InGaZnO4 in the amorphous phase, O atom (bonded to 3 In and 1 Zn; 2.53 Å from the defect) at an O vacancy holding one H (charge -1; as H on metal; the missing O was bonded to 3 In and 1 Zn; nearest metals Zn at 1.7 Å, In at 2.0 Å, In at 2.3 Å, In at 2.3 Å and Zn at 3.0 Å); LAK on r2SCAN geometries (remark: such values missed their lab check; a learned potential made the glass; it may ionize in a larger cell; metals trap two of the electrons, and in HSE06 such forms are almost never as stable as charge +1; the sign means little, as η is near 1); ¹⁷O QCC (C_Q): 1.67 MHz